1. Bi1 Ga2 Sb1 Te6, 2D sheet, +3% equibiaxial in-plane strain: WC (remark: doubtful) ionization potential 5.17 eV
2. Cr2I2ClBr3, sheet, +0.5% biaxial strain in its plane: DFT-PBE (remark: doubtful) ionization potential 6.24 eV
3. Pt1 S2 Se2 Zr1, 2D sheet: DFT-PBE (remark: doubtful) ionization potential 5.61 eV
4. Cd1 I2, 2D sheet: HSE06@PBE ionization potential 6.95 eV
5. ZrSn2S6, sheet, on the lattice of ZrSn2Se6: DFT (LDA) ionization potential 6.92 eV
6. Ga1 In3 S1 Se3, 2D sheet: DFT (LDA) (remark: doubtful) ionization potential 6.19 eV
7. WSeTe, sheet: DFT-r2SCAN ionization potential 5.02 eV
8. HfSnSSe3, sheet, +3% biaxial strain in its plane: DFT-r2SCAN (remark: doubtful) ionization potential 6.45 eV
9. Al2 B1 N3, 2D sheet, +2% equibiaxial in-plane strain: HSE06@PBE ionization potential 6.19 eV
10. Ge1 Sb2 Se4, 2D sheet, -1.5% equibiaxial in-plane strain: rev-vdW-DF2 (remark: doubtful) ionization potential 5.70 eV
11. CdF2, sheet, +3.2% uniaxial strain along a shortest lattice vector, other dimensions held: DFT-r2SCAN ionization potential 9.03 eV
12. Hf1 S2 Se2 Zr1, 2D sheet, +1.5% equibiaxial in-plane strain: DFT-r2SCAN ionization potential 6.33 eV
13. S2 W1, 2D sheet: DFT-HSE06 ionization potential 6.21 eV
14. Bi5 Sb1 Se1 Te8, 2D sheet, -1% equibiaxial in-plane strain: DFT-PBEsol ionization potential 5.19 eV
15. MoSSe, sheet, +2% biaxial strain in its plane: HSE06@PBE (remark: doubtful) ionization potential 5.33 eV
16. Hf3 S8 Ti1, 2D sheet, +2% equibiaxial in-plane strain: HSE06+D3(BJ) ionization potential 6.93 eV